DFT (PBEsol) gives Cs4Hg2Te3S (Pm, No. 6) a CBM effective mass of 0.41 m_e.

r²SCAN+rVV10 gives GeBi2Se2Te2 (R3m, No. 160) (remark: doubtful) a CBM effective mass of 0.16 m_e.

PBE+D3(BJ) gives MgSn2Zn3S3Se3 (P31m, No. 157) (remark: doubtful) a CBM effective mass of 0.47 m_e.

DFT (PBEsol) gives GaAl4P2Sb3 (R3m, No. 160) (remark: doubtful: the gap is so narrow that the bands may be inverted) a CBM effective mass of 0.39 m_e.

r²SCAN+D3(BJ) gives an isolated sheet of Sn2Pt2S7Se (Cm, No. 8) (number of layers: 1) a CBM effective mass of 0.61 m_e.

PBE+D3(BJ) predicts that an isolated sheet of HfSSe (P3m1, No. 156) (number of layers: 1) has a CBM effective mass of 0.36 m_e.

PW91 predicts that InAlN2 (P3m1, No. 156) has a CBM effective mass of 0.14 m_e.

DFT (PBE) predicts that AlInB4N6 (Cm, No. 8) has a CBM effective mass of 0.52 m_e.

PBE+D3(BJ) predicts that an isolated sheet of platinum disulfide (P-3m1, No. 164) (thickness of 5 layers) has a CBM effective mass of 0.36 m_e.

PBE+D3 gives CsRbCaZnBr6 (F-43m) a CBM effective mass of 0.31 m_e.

MS2 predicts that Hg2As3I (C2/c, No. 15) has a CBM effective mass of 0.15 m_e.

r2SCAN meta-GGA predicts that YNbO4 (P2/c) has a CBM effective mass of 1.99 m_e.

TPSS predicts that SnSiGe2O8 (P-1) has a CBM effective mass of 0.23 m_e.

DFT (PBEsol) gives W2S3Se (Cm, No. 8) (remark: doubtful) a CBM effective mass of 0.51 m_e.

DFT (PBEsol) predicts that Mg3Zn2CdTe6 (P31m) has a CBM effective mass of 0.11 m_e.

WC gives cubic scandium fluoride (remark: doubtful) a CBM effective mass of 1.57 m_e.

DFT (PBE) gives Pb2Ge2SSeTe2 (Pmm2, No. 25) (remark: doubtful: the gap is so narrow that the bands may be inverted) a CBM effective mass of 0.16 m_e.

vdW-DF2 gives Li4PH (I41/a, No. 88) a CBM effective mass of 0.40 m_e.

DFT-LDA gives CdZnGeO4 (Pmma, No. 51) a CBM effective mass of 0.19 m_e.

DFT-LDA gives an isolated sheet of ZrSSe (C2/m, No. 12) (number of layers: 1) (remark: doubtful: the k-points may have missed a band edge, or a crossing of bands) a CBM effective mass of 0.44 m_e.

r2SCAN meta-GGA gives AlInGaPSb2 (C2221) a CBM effective mass of 0.07 m_e.

DFT (PBEsol) gives Cs4F2ICl (P4/m, No. 83) a CBM effective mass of 0.37 m_e.

DFT (PBEsol) predicts that MgCdCu4Si2Se8 (Pm, No. 6) has a CBM effective mass of 0.10 m_e.

DFT (PBEsol) predicts that Zn2SnSiO6 (R3, No. 146) has a CBM effective mass of 0.25 m_e.

DFT (PBEsol) predicts that ScInGaAlO6 (R3) has a CBM effective mass of 0.35 m_e.

PBEsol+D3(BJ) predicts that Cs6KRbBr4I4 (C2/m, No. 12) has a CBM effective mass of 0.33 m_e.

r²SCAN+rVV10 predicts that an isolated sheet of Al2SeS (P63mc, No. 186) (thickness of 3 layers) (remark: doubtful) has a CBM effective mass of 0.51 m_e.

r²SCAN+D3(BJ) predicts that Sn4S3Se5 (Pm, No. 6) has a CBM effective mass of 0.31 m_e.

WC gives Bi2Sb2Se3Te3 (Cm) a CBM effective mass of 0.13 m_e.

DFT (PBEsol) gives M'-LuTaO4 (P2/c) a CBM effective mass of 1.88 m_e.

r2SCAN meta-GGA predicts that Mg2Cd2HgTe2Se3 (P1, No. 1) has a CBM effective mass of 0.14 m_e.

r²SCAN+rVV10 gives an isolated sheet of Sn2S3Se (Pm, No. 6) (thickness of 3 layers) a CBM effective mass of 0.37 m_e.